DFT results

r2SCAN+rVV10 run on MoPt2S6 (C2/m) finished: mean distance d_avg of the 6 nearest atoms from the Mo site = 2.461 Å
hybrid DFT (HSE06) run on CaPb2MoO6 (C2/m) finished: mean distance d_avg of the 6 nearest atoms from the Mo site = 1.917 Å
r2SCAN+rVV10 run on hafnium molybdenum selenide (HfMo4Se10) (P-3m1, #164), on the lattice of HfSn4Se10 (remark: doubtful: two programs disagree under rVV10) finished: mean distance d_avg of the 6 nearest atoms from the Mo site = 2.619 Å
rVV10 run on ordered MoS1.25Se0.75 (Pm, #6) finished: mean distance d_avg of the 6 nearest atoms from the Mo site = 2.521 Å
r2SCAN+rVV10 run on TiMoS3Se (Cm) finished: mean distance d_avg of the 6 nearest atoms from the Mo site = 2.444 Å
r2SCAN+rVV10 run on Mo3Se4TeS (Cm) finished: mean distance d_avg of the 6 nearest atoms from the Mo site = 2.578 Å
DFT (r2SCAN) run on molybdenum phosphide (MoP4) (C2/m, #12) finished: mean distance d_avg of the 6 nearest atoms from the Mo site = 2.430 Å